DFT-PBEsol run on Sn2Zn3CdO8 (R-3m, No. 166) finished: c33 = 240.2 GPa, c44 = 38.63 GPa, ν_H = 0.375, v_L (polycrystal) = 5.719 km/s, transverse acoustic velocity v_T in polycrystalline form = 2.554 km/s, Debye temperature (elastic) = 373.9 K